{"compound": "orthorhombic ScSbGa2YN5", "space_group": "Imm2", "method": "r²SCAN+SOC", "calculated bandgap [eV]": 0.00}